Task: estimate the LDA on r2SCAN+rVV10 geometries result for a free-standing (001) film of 6 cation layers cut from polar orthorhombic (Pca21) ZrO2 (polar axis c, 1×2 cell, with 2 × (OH⁻ added on the positive face and H⁺ added on the negative face), doped with 1 La for Zr and 1 F for O per 53 Å² cell, dopants in the middle layers) (remark: not checked against measurements; includes a rearrangement of a face).
Answer: solution energy (taking up hexagonal La2O3 and HF and giving off monoclinic ZrO2 and H2O) -1.280 eV per La

Q: What does r2SCAN on r2SCAN+rVV10 geometries give for an isolated TiO2(101) slab of 6 cation layers cleaved from bulk anatase (I41/amd) (2×1, bare, 1 La for Ti and 1 interstitial H per cell (39 Å²), dopants in the topmost cation layer) (remark: not checked against measurements)?
A: The solution energy (taking up hexagonal La2O3 and H2O and giving off rutile TiO2) is -0.046 eV per La and the change on doping in the vacuum-level step (face near the dopants minus far face) is -2.29 eV.

Task: estimate the r2SCAN+rVV10 result for a free-standing (001) film of 6 cation layers cut from monoclinic (P21/c) Hf0.5Zr0.5O2 (Hf and Zr in alternate planes, 2×1 cell, bare, doped with 1 La for Hf and 1 interstitial H per 53 Å² cell, dopants in the outermost cation layer at the face with the lower vacuum level before doping) (remark: not checked against measurements).
Answer: solution energy (taking up hexagonal La2O3 and H2O and giving off monoclinic HfO2) -2.400 eV per La and change on doping in the vacuum-level step (face with the higher vacuum level before doping minus face with the lower vacuum level before doping) 0.55 eV